Simulation summary

Compound, System, Theory, Remark, Coating-induced spin moment change of the ferromagnetic slab [μB per molecule]
adsorbate-free Co(0001) surface, "ordered monolayer of the phosphonic acid C11H26NO3P (R-PO(OH)2 → RPO3H* + ½ H2, R = 11-aminoundecyl), 3.81 molecules per nm², 1 per cell", rev-vdW-DF2, not checked against measurements; uncertain by about 0.2 μB, 0.0
adsorbate-free Ni(111) surface, "ordered monolayer of the alcohol C10H5F17O (R-OH → RO* + ½ H2, R = 1H,1H,2H,2H-perfluorodecyl), 3.21 molecules per nm², 1 per cell", optB88-vdW on rev-vdW-DF2 geometries, not checked against measurements; uncertain by about 0.2 μB, 0.1